Q: What does HSE03 give for orthorhombic VCu$_{7}$Ru in Imm2, orthorhombic (remark: doubtful: it includes the strain energy of another functional's geometry)?
A: The ΔH$_{mix}$ relative to VRu$_{8}$ (I4/mmm) and VCu$_{8}$ (I4/mmm) is 66.43 meV atom⁻¹.

Q: What does HSE give for VCu4Ru4 in I4/mmm (remark: doubtful: it includes the strain energy of another functional's geometry)?
A: The ΔH$_{mix}$ relative to VRu$_{8}$ (I4/mmm) and VCu$_{8}$ (I4/mmm) is 143.0 meV atom⁻¹.